DFT results

Sn3ZnO4 (space group I4mm), sheet, 1 layer by PBEsol+D3 (remark: doubtful) => E_vac − E_VBM 5.1 eV